Simulation summary

LDA gives MgZn3S3Se in P3m1 a calculated Eg of 1.53 eV.

rVV10 gives Pt3TeS2Se3 in Cm, No. 8 (-3% uniaxial strain parallel to [010]) a near-Fermi-level density of states (DOS, window half-width ≈ 0.2 eV) of 0.186 states/eV per atom, a strain-induced change in total energy of 6.704 meV/atom and a σ (uniaxial, tension positive) of -3.258 GPa.

r2SCAN+rVV10 gives BiCr2AgF8 in I422, No. 97 a ΔEf of -2.45 eV atom⁻¹.

HSE06+D3(BJ) predicts that ErSBr in Pmmn, No. 59 has a net spin moment of 1.00 μ_B/atom.

MACE-MPA-0 (machine-learned potential) gives In2Cu2Co2TiZr in P-4m2, No. 115 a bulk elastic modulus of 139 GPa.

r²SCAN predicts that KIn2Cu3P2 in R-3m (on the lattice of KNa2Cu3P2) has a softest optical mode frequency at q = 0 (negative if unstable) of 51.35 1/cm.

LDA gives LiRb3Cs2F6 in C2, No. 5 an atomic volume of 19.7 Å3/atom.

r²SCAN gives In5N2PAs2 in R3m, No. 160 (+2.4% biaxial (0001) strain at constant perpendicular cell length) a softest optical mode frequency at q = 0 (negative if unstable) of 35.20 1/cm.

LDA gives Zr2Hf4Mg3N3 in P-1, No. 2 a near-Fermi-level density of states (DOS, window half-width ≈ 0.4 eV) of 0.579 states/eV per atom.

r²SCAN gives Cu3K2CsAs2 in R-3m, No. 166 a D_calc of 4.407 g/cm3, a mean distance to the closest neighbouring atom of 2.777 Å, an a-axis lattice constant of 5.856 Å, a lattice parameter c of 20.99 Å, an average nearest-neighbor distance around K (CN = 14) of 3.534 Å and an average nearest-neighbor distance around Cs (CN = 14) of 3.827 Å.

r2SCAN+D3(BJ) gives Sc2SiGeS6 in R3 a me* of 1.19 mₑ.

GGA-PBEsol predicts that AuTiZr2N in P4/mmm, No. 123 has a bulk elastic modulus of 180 GPa.

HSE06 gives GaScAg2SSe3 in P1, No. 1 a ΔEf of -0.89 eV atom⁻¹.

r²SCAN gives ZnRh4La2Ge3 in P-4m2, No. 115 a ΔEf of -0.90 eV atom⁻¹.

HSE06 predicts that In2Sr2O5 in P4/mmm, No. 123 has a D_calc of 5.875 g/cm3, a mean distance to the closest neighbouring atom of 2.231 Å, an a-axis lattice constant of 4.135 Å, a lattice parameter c of 8.017 Å and an avg. 1NN shell distance (Sr site) of 2.898 Å.

HSEsol gives AlAu2Zr in P6_3/mmc, No. 194 an atomic volume of 18.0 Å3/atom.

HSE06 predicts that Au2In2BiSb in P-4m2 (+2% biaxial strain in the (001) plane) (remark: without LO-TO splitting) has a maximum zone-center phonon frequency (no LO-TO splitting) of 128 1/cm.

PET-MAD-S 1.6 (machine-learned potential) gives Ga2PSb in R3m (-2.4% uniaxial strain along [0001]) a strain-induced change in total energy of 5.278 meV/atom and a σ (uniaxial, tension positive) of -2.876 GPa.

HSE06 predicts that PbAgBr3 in Pm, No. 6 (+2.4% biaxial (001) strain at constant perpendicular cell length) has a calculated smallest direct gap of 3.361 eV.

GGA-PBEsol predicts that chalcopyrite-type zinc tin antimonide ((110)-plane biaxial strain: +1.5%) has a strain-induced change in total energy of 3.907 meV/atom and a mean in-plane normal stress in the tension-positive convention of 1.360 GPa.

HSE06 predicts that Ga2CuIr2VTi2 in P-4m2, No. 115 has a near-Fermi-level density of states (DOS, window half-width ≈ 0.2 eV) of 0.166 states/eV per atom, a spin polarization near EF of 46.36 % and a largest single-site spin moment (m_max) of 2.342 μB.

PBEsol on HSE06 bands with spin–orbit coupling gives Al3PSb2 in I-4m2, No. 119 ((001)-plane biaxial strain: -1.5%) an orientation-averaged electron mobility at room temperature of 876.5 cm2/V·s, a directionally averaged electron mobility in the plane of the applied strain at room temperature of 957.0 cm2/V·s, an electron mobility perpendicular to the strained plane at room temperature of 715.4 cm2/V·s, a μh (300 K, directional average) of 1045 cm2/V·s, a hole mobility at room temperature averaged over directions in the strained plane of 1241 cm2/V·s and a μp normal to the strained plane at room temperature of 652.3 cm2/V·s.

GGA-PBEsol predicts that NiCu3In2 in P-3m1 (+1.2% biaxial strain in the (10-10) plane) has a near-Fermi-level density of states (DOS, window half-width ≈ 0.2 eV) of 0.307 states/eV per atom, a strain-induced change in total energy of 1.739 meV/atom and a mean in-plane normal stress in the tension-positive convention of 1.676 GPa.

PET-OMat-S (machine-learned potential) predicts that Mg2SeTe in I-42d, No. 122 ((100)-plane biaxial strain: +0.75%) has an atomic volume of 30.7 Å3/atom.